TiVCu₃In₃ (P4mm) was studied in SevenNet-0 (machine-learned potential) (remark: doubtful: it relaxed to a cell whose proportions differ from the given one's by over 8%), where its bulk modulus B equals 94 GPa.

Rb2VNbO6 (Fm-3m) was studied in PET-OMAD-S (machine-learned potential), where its bulk modulus B equals 177 GPa.

HfGeSi₂N₄O₂ (P1) was studied in MACE-MPA-0 (machine-learned potential), where its bulk modulus B equals 91 GPa.

Al4TeSe2S (P3m1) was studied in PBE+D3(BJ), where its bulk modulus B equals 30 GPa.